Simulation summary

We ran r²SCAN+rVV10 on TlInSe2(211) [I4/mcm] grown on MgO(100) [Fm-3m] and found that its ideal work of separation (W_sep) is 0.509 J/m2, its d_min (film–substrate) is 2.22 Å and its interfacial dipole is 1.08 eV.
We ran r²SCAN+rVV10 on Pd2B(010) [Pnnm] grown on InGaSb2(112) [P-4m2] [zincblende (110)] (remark: this method failed a lab check: work of separation) and found that its ideal work of separation (W_sep) is 1.58 J/m2.
We ran r²SCAN+rVV10 on WP2(010) [Cmc21] grown on W(110) [Im-3m], coincidence cell 4 and found that its ideal work of separation (W_sep) is 3.67 J/m2, its d_min (film–substrate) is 2.36 Å and its ΔΦ (WP2 relative to W) is 0.0605 eV.
When InGaP2(100) [P-4m2] [zincblende (110)] grown on MgO(100) [Fm-3m] is calculated with r²SCAN+rVV10, the ideal work of separation (W_sep) is 0.445 J/m2, the d_min (film–substrate) is 2.32 Å and the interfacial dipole is 1.15 eV.